Simulation summary

| Crystal | Symmetry | Case | Functional | Remark | Result |
|---|---|---|---|---|---|
| amorphous Si3N4 film surface with NH2 and NH site densities of 4.3 and 4.3 nm⁻², respectively | - | inhibitor layer of pivalic acid (bound by tBuCOOH + NH2* → C5H9O2* + NH3), 1.16 nm² supercell | rev-vdW-DF2//r²SCAN+rVV10 | r2SCAN+rVV10 missed its lab check on layers' densities and losses; one patch of a glass that a learned potential made; the slab has a lower form | stepwise reaction energy per added molecule for a coverage increase from 0 to 0.9 molecules/nm² -0.80 eV; stepwise reaction energy per added molecule for a coverage increase from 0.9 to 1.7 molecules/nm² -0.66 eV; stepwise reaction energy per added molecule for a coverage increase from 1.7 to 2.6 molecules/nm² -0.55 eV; stepwise reaction energy per added molecule for a coverage increase from 2.6 to 3.4 molecules/nm² -0.19 eV; stepwise reaction energy per added molecule for a coverage increase from 3.4 to 4.3 molecules/nm² 2.64 eV |
| Au_3 on the α-cristobalite SiO2(101) surface, surface F concentration 4.9 nm⁻² | - | lowest-energy 3D or upright configuration | r²SCAN+rVV10 | - | shortest Au-Au distance in the cluster 2.50 Å; shortest distance to a surface O atom 2.49 Å; Q_Bader of the cluster 0.02 e; net spin magnetization of the cluster by Hirshfeld partitioning 0.9 μ_B; adhesion energy relative to the free cluster frozen in its supported geometry (positive = bound) 0.84 eV |
| MgNi2Sn | Fm-3m | - | RPBE + Boltzmann transport with electron-phonon scattering | the same calculation in r2SCAN missed its lab check | phonon contribution to the electrical resistivity at 295 K 9.72 micro-ohm cm; EMFP at 295 K (ρλ product / phonon-limited resistivity) 8.75 nm |
| amorphous hydrogenated silicon nitride (SiN:H) with 20 atomic percent hydrogen (simulation cell Si44N62H26) | - | reaction Si-H + H2O → Si-OH + H2 of one molecule with one Si-H bond, one 1.48 Å bond taken as typical, bond lengths at the attacked Si: 1.48 Å to H and 1.74, 1.75, 1.78 Å to N, outgoing H attached to 1 Si | transition-state theory on r²SCAN+rVV10 | not checked against measurements; the glass is a bond-switching model; no tunnelling or back reaction | log₁₀ A (pre-exponential factor A in s⁻¹, with zero-point correction, 900 °C) 12.8 |
| parallel bilayer of GaSe-type AlTe on InSe in AbbA CaaC stacking | - | sites labeled bottom to top, uppercase for anions and lowercase for cations, strained to the same lattice parameter | optB86b-vdW | not checked against measurements | ΔV (top vacuum − bottom vacuum) 177.3 mV; wavenumber of the rigid-layer shear mode 13.3 cm-1; rigid-layer breathing mode frequency 23.9 cm-1 |
| Cl⁻ formation from gaseous ZnHCl by electron-induced ion-pair dissociation, leaving ZnH⁺ | - | - | B2GP-PLYP-D3(BJ)//ωB97X-D3(BJ) | not checked against measurements | thermodynamic threshold energy at 0 K 8.93 eV |
| AuAl | P21/m | r2SCAN structure, axes b < a < c | r²SCAN + SOC | - | resistivity × mean free path (constant MFP, based on direction-averaged conductivity) 13.9 ×10⁻¹⁶ Ω m² |
| polar o-ZrO2 with 6.25% of the cations replaced by Al and 1.56% of the O sites left vacant as compensation | - | Zr30Al2O63 SQS (one configuration), (001) film, in-plane strain -1% biaxial, single domain, long axis labelled 1, polarization axis labelled 3 with its sense taken from the fluorite parent | r2SCAN meta-GGA | not checked against measurements | stiffness coefficient C44 67 GPa; stiffness coefficient C55 52 GPa; stiffness coefficient C66 96 GPa |
| amorphous TiO2 with 4.1 OH per 100 Å² of surface | - | reaction [C2H3O2]* + Ru(tmm)(CO)3 → [C2H3O2]Ru(tmm)(CO)2* + CO (Ru(tmm)(CO)3 = tricarbonyl(trimethylenemethane)ruthenium) at a full inhibitor layer of acetic acid (bound by AcOH + OH* → C2H3O2* + H2O; 4.1 per nm²), less one molecule per cell,, 1.46 nm² supercell, gas pressure 10 Pa | transition-state theory on HSE06-D3(BJ)//r²SCAN+rVV10 | not checked against measurements; an unconfirmed saddle; one patch of a glass that a learned potential made; with estimated vibrations | log10 of the forward rate constant from the adsorbed state (s⁻¹) at 250 °C -7.2 |
| decomposition of adsorbed CCC to adsorbed C2 and adsorbed atomic carbon on Si-terminated NbSi2(10-12) | - | - | harmonic transition-state theory on rev-vdW-DF2 | this method missed its lab check on barriers; the saddle has no imaginary mode on a rigid slab; the barrier may be too low, as DFT didn't follow the whole path | log10 of the reverse reaction rate per site in s⁻¹ at unit coverages and 300 °C 1.9 |
| reaction Al(dmap)I* → Al(dmap)* + I* on Al/Ni-terminated NiAl(110) | - | dmap: 1-dimethylamino-2-propoxide | RPBE//rev-vdW-DF2 | this method puts whole depositions too far uphill | energy of reaction with all species adsorbed separately 0.06 eV |
| CHCHCHCC adsorbed on Si-terminated CoSi2(111) | - | - | rev-vdW-DF2 | this method missed its lab check | formation energy (reference species: CH4(g), H2(g)) 6.74 eV |
| hydroxyl-covered wurtzite-type ZnO(0001) with 5.6 bridged OH groups per nm² | - | band of the bend of OH bonded to three Zn (the lower in wavenumber of 2 such; one mode per cell) at the reacting site before the step O-H* + SiMe3(NMe2) → O-SiMe3* + HNMe2, cell area 1.1 nm² | rev-vdW-DF2 | not checked against measurements; the slab has an unscreened polarization field; less sure, as it couples to atoms that were held | infrared intensity I_⊥ (per cell, field perpendicular to the surface plane) 0.0 km/mol |
| a-InGaZnO4 at a low density of 5.53 g/cm³ | - | O atom (bonded to 1 In and 2 Ga; 2.21 Å from the defect) at interstitial H (charge +1; as a hydroxyl; nearest metals Ga at 2.3 Å, Zn at 2.6 Å, Zn at 2.7 Å, Ga at 2.9 Å and In at 3.1 Å) | HSE06 on r²SCAN geometries | such values missed their lab check; a learned potential made the glass | ¹⁷O quadrupolar coupling constant C_Q 5.09 MHz |
| reaction OH* → H* + O* on Mo/N-terminated β-Mo2N(001) | - | - | RPBE//rev-vdW-DF2 | - | reaction barrier measured from the adsorbed reactant 0.85 eV |
| amorphous ternary oxide containing indium and gallium in a mole ratio of 1 to 5 | - | O atom (bonded to 1 In and 2 Ga; 3.92 Å from the defect) at interstitial H (charge -1; as H on metal; nearest metals Ga at 1.6 Å, In at 2.5 Å, Ga at 3.0 Å, Ga at 3.2 Å and Ga at 3.5 Å) | LAK on r²SCAN geometries | such values missed their lab check; a learned potential made the glass; usually not the lowest form at this charge | ¹⁷O quadrupolar coupling constant C_Q 5.92 MHz |
| DB_In (back bonds to 2 As + 1 O) near the HfO2/InAs interface on the In-terminated (001) face of InAs | - | 0.3 Å into the InAs from interface 1, the upper cation-terminated (001) face of InAs against HfO2, total charge +1, reaction: In-H + H on an anion → bare In + H2 | HSE06 hybrid DFT | one path at one site in one model; the atom ends bonded to another, not bare; an end point may not be fully relaxed; not checked against measurements | reverse barrier 0.16 eV; reaction energy, ΔE 0.67 eV |
| lone Cl atom on a substrate-free pristine SiO2 bilayer with a hexagonal lattice | - | - | rev-vdW-DF2 on r²SCAN+rVV10 geometries | r2SCAN+rVV10 missed the one such barrier measured; the atom probably desorbs more easily than it passes; partly strain, at r2SCAN+rVV10's lattice constant | barrier height for translocation through the sheet starting from where it lands 0.61 eV; barrier to pass through the sheet from its deepest site 0.75 eV |
| Al2Ti | Cmmm | Ti vacancy, with the a axis shorter than b | PBEsol + dilute-defect thermodynamics | not checked against measurements | effective E_f of the defect in stoichiometric material at low T 1.39 eV |
| amorphous ternary oxide containing gallium and zinc in a mole ratio of 2 to 1 | - | Ga atom (bonded to 5 O; 3.85 Å from the defect) at interstitial H (charge +1; as a hydroxyl; nearest metals Ga at 2.2 Å, Ga at 2.3 Å, Ga at 2.6 Å, Ga at 2.8 Å and Ga at 3.4 Å) | r2SCAN meta-GGA | such values missed their lab check; a learned potential made the glass | ⁷¹Ga NMR quadrupolar coupling parameter C_Q 16.4 MHz; quadrupolar asymmetry parameter η_Q 0.56 |
| GaCu2Ba | R-3m, rhombohedral | structure optimized with r2SCAN | HSE06 + Boltzmann transport with a constant mean free path | not checked against measurements | transverse orbital magnetoresistance Δρ/ρ at Bλ = 100 T nm (averaged over three axes) 1.3 %; transverse orbital magnetoresistance Δρ/ρ at Bλ = 1000 T nm (averaged over three axes) 42 %; ordinary (orbital) longitudinal magnetoresistance averaged over three axes at a field–mean-free-path product of 100 T nm 0.45 %; ordinary (orbital) longitudinal magnetoresistance averaged over three axes at a field–mean-free-path product of 1000 T nm 13 % |
| the reaction SiClN(C(CH3)(NCH3))(CH3)* → SiN(C(CH3)(NCH3))(CH3)* + Cl* on Co/Si-terminated CoSi(100) | - | - | harmonic transition-state theory on rev-vdW-DF2 | this method missed its lab check on barriers | lg(k_fwd/s⁻¹) at 200 °C 10.5; lg(k_fwd/s⁻¹) at 300 °C 11.0; lg(k_fwd/s⁻¹) at 400 °C 11.3; log10 of the reverse reaction rate per site in s⁻¹ at unit coverages and 300 °C 12.7 |
| HfOsSi | P-62m | - | DFT (PBEsol) | not checked against measurements; the lattice has imaginary phonons at 295 K in one or more functionals | spin-summed Fermi surface area 21.3 Å⁻²; ⟨v_F⟩ 5.43 ×10⁵ m/s; Fermi-level DOS per atom 0.417 states/(eV atom) |
| cleavage of CCCC* into CCC* and adsorbed carbon on θ-CuAl2(001) terminated by Al | - | - | RPBE//rev-vdW-DF2 | not checked against measurements; the surface itself rearranges | energy of reaction with all species adsorbed separately 0.06 eV |
| gaseous In(MeCp)Me | - | name: methyl(methylcyclopentadienyl)indium | ωB97M-V//ωB97X-D3(BJ) | - | proportion of In 5s character in the extra electron's orbital at the rearranged anion geometry 34 %; proportion of C 2p character in the extra electron's orbital at the rearranged anion geometry 31 %; proportion of In 5p character in the extra electron's orbital at the rearranged anion geometry 23 %; proportion of C 2s character in the extra electron's orbital at the rearranged anion geometry 5 %; root-mean-square radius of the orbital occupied by the excess electron in the rearranged anion 2.2 Å |
| bare TiN(100) surface | - | reaction Mo(PhEt)2 → C16H19Mo* + H* (by C-H scission, on the surface's metal atoms; Mo(PhEt)2 = bis(ethylbenzene)molybdenum) at a full inhibitor layer of trimethoxy(propyl)silane (bound by Si(nPr)(OMe)3 → SiC5H13O2* + CH3O*; 1.7 per nm²), less one molecule per cell,, 1.78 nm² supercell, gas pressure 10 Pa | transition-state theory on r²SCAN+rVV10 | not checked against measurements; an unconfirmed saddle; its electronic state is in doubt; with estimated vibrations | Arrhenius activation energy at 250 °C, relative to the adsorbed state 1.06 eV; log10(A / s⁻¹) for the reaction from the adsorbed state at 250 °C 12.8; log10 of the forward rate constant from the adsorbed state (s⁻¹) at 250 °C 2.6; common logarithm of the rate coefficient for the reverse process (per second) at 250 °C -2.5; log10 of the reaction probability per impingement at T = 250 °C -7.4 |
| bond cleavage in adsorbed SiH2Br yielding SiHBr* + H* on the Mo/Si termination of tetragonal MoSi2(110) | - | - | optB88-vdW//rev-vdW-DF2 | not checked against measurements | energy of reaction with all species adsorbed separately 0.12 eV |
| gaseous MoCl(OMe)⁻ | - | sextet, anion of: chloro(methoxo)molybdenum | ωB97X-D3(BJ) | - | distance between the molybdenum and chlorine atoms 2.465 Å; distance between the molybdenum and oxygen atoms 2.055 Å; Cl-Mo-O bond angle 173 degrees |
| amorphous Ta2O5 with 4.7 OH per 100 Å² of surface | - | reaction O-H* + Ru(EtCp)2 → O-Ru(EtCp)* + EtCpH (Ru(EtCp)2 = bis(ethylcyclopentadienyl)ruthenium) at a full inhibitor layer of acetylacetone (enol) (bound by Hacac + OH* → C5H7O2* + H2O; 3.1 per nm²), 1.27 nm² supercell | rev-vdW-DF2//r²SCAN+rVV10 | not checked against measurements; one patch of a glass that a learned potential made; the slab has a lower form | reaction energy before product desorption, relative to the separated reactants 1.07 eV; net reaction energy with reactants and products at infinite separation 1.43 eV |
| Si(100)-(2×1), with one H on each dimer atom | - | etch step (*Si)2(*SiH)SiH + F2(g) → (*Si)(*SiH)SiHF + *SiF (F2 breaking the Si-Si back bond; biaxially strained by +2%), 1.23 nm² cell | RPBE//r²SCAN+rVV10 | not checked against measurements | reaction energy ΔE_r (product relative to isolated reactants) -6.15 eV |
| BF3 adsorbed on the Ir(111) surface | - | - | detailed balance with unit sticking on rev-vdW-DF2 | this method missed its lab check on binding energies | log10(k_d/s⁻¹) for desorption at 200 °C 12.8; log10(k_d/s⁻¹) for desorption at 300 °C 13.0; log10(k_d/s⁻¹) for desorption at 400 °C 13.1 |
| bixbyite diindium trioxide | Ia-3, cubic | interstitial fluorine atom paired with an interstitial fluorine atom, charge -1, spin 1/2, about C1 symmetry, nucleus: In with 6 O at 2.11 to 2.24 Å, 4.64 Å from the atom with the most spin | PBEsol on HSE06 geometries | - | net unpaired spin inside the atomic Voronoi polyhedron 0.002 electrons |